Computed values

| Formula | System | Functional | Remark | E_seg vs. substitutional solute in bulk RuAl (E_seg < 0: segregation favored) [eV] |
|---|---|---|---|---|
| Ru-substituting Ta at the [001] symmetric tilt Σ5 (310) grain boundary in CsCl-type RuAl | Ru-site substitution, d = 0.6 Å from the GB plane, GB area per solute 0.84 nm² | r2SCAN | not checked against measurements | -0.41 |